Cs4NdH2S2 (P-3m1)
functional: r2SCAN+U+rVV10
remark: 4f moments left out
total magnetic moment per atom: 0.00 μB/atom

Ga8SbBr8Cl7 (P1)
functional: rev-vdW-DF2
crystal density: 3.56 g/cm3

MgHf22MoO24N16 (Pmm2)
functional: r2SCANh
calculated Eg: 2.51 eV

Li2SrSiO4 (Ama2), (011) surface plane
functional: r2SCAN
surface energy σ: 1.09 J/m2

Rb2Co3Ga13 (Pmma), (001) surface plane, no spin
functional: r2SCAN
workfunction: 1.45 eV

CaO2 (C2/c)
functional: r2SCAN+rVV10
shear modulus: 56 GPa
Young's modulus of elasticity: 144 GPa

Nb13O33 (C2)
functional: r2SCAN
volume per atom: 13.9 Å³ per atom

Hf4Zr2Sn3N4 (Pmm2), (010) surface plane
functional: RPBE
remark: on (010), next to Sn
dissociative adsorption barrier of gas-phase H2 (RPBE): 1.28 eV
DFT-RPBE transition state energy for dissociative chemisorption of H2: 1.28 eV
dissociative chemisorption energy of H2 with fragments on neighbouring sites at the RPBE level: 0.77 eV

Rb2ZrTe3O12 (R-3m)
functional: HSE06
calculated Eg: 3.55 eV

Hf2Zr6N (P-3m1)
functional: r2SCAN
formation energy: -0.42 eV atom⁻¹

TiNbTc (P3m1)
functional: r2SCAN
B0: 190 GPa

RbHf7Nb2N10 (P-6m2)
functional: r2SCAN
crystal density: 11.38 g/cm3
decomposition energy ΔEd (compound minus competing phases): 77 meV/atom
cohesive energy: 6.92 eV atom⁻¹
DOS(EF): 0.10 per eV per atom